Simulation summary

We ran mBEEF on a neutral Os vacancy defect in tetragonal Cs2OsCl4Br2 [No. 139] (36-atom simulation cell) and found that its average DOS within approximately ±0.4 eV of the Fermi level is 0.683 states/eV per atom, its spin polarisation near the Fermi level is 6.51 %, its total spin moment per cell is 8.008 μB and its maximum site-projected spin moment is 2.035 μB.